DFT (LDA) run on wurtzite CdTe (P63mc), (10-10) surface, 8.1 Å film finished: E_vac − E_VBM = 5.5 eV; vs observed: CdTe (F-43m): ionisation energy = 5.7 eV
DFT-r2SCAN run on In2Ga3Sb5 (Imm2), (100) surface, 8.9 Å film finished: E_vac − E_VBM = 4.8 eV
AM05 run on (100)-oriented anatase-type ZrO2 surface, 8.1 Å film finished: E_vac − E_VBM = 6.6 eV
HSEsol run on ScN, (001) film, about 9 Å thick, with Al for the outermost Sc finished: E_vac − E_VBM = 6.0 eV
HSE06@PBE run on (100)-oriented Ga2AlAs3 surface (Imm2), 4.0 Å film finished: E_vac − E_VBM = 5.8 eV
DFT-PBE run on (100)-oriented InB2Sb3 surface (Imm2), 3.9 Å film finished: E_vac − E_VBM = 4.8 eV
DFT-r2SCAN run on (11-20)-oriented ordered Mg0.5Zn0.5O surface (P3m1), 6.5 Å film finished: E_vac − E_VBM = 5.9 eV
revPBE run on (110)-oriented GaSb surface, 8.8 Å film finished: E_vac − E_VBM = 4.5 eV; vs observed: ionisation energy = 4.76 eV (single crystal, (110) face, photoelectric threshold)
DFT-PBE run on (110)-oriented ZrPtSi surface (F-43m), 10.7 Å film finished: E_vac − E_VBM = 3.8 eV
DFT-PBE run on (100)-oriented AlGa2N3 surface (Imm2), 4.7 Å film finished: E_vac − E_VBM = 5.4 eV
DFT (LDA) run on (11-20)-oriented In4NP2As surface (R3m), 8.2 Å film finished: E_vac − E_VBM = 5.3 eV
HSE06@PBE run on Ga2AlSb3 (Imm2), (010) surface, 19.5 Å film finished: E_vac − E_VBM = 4.9 eV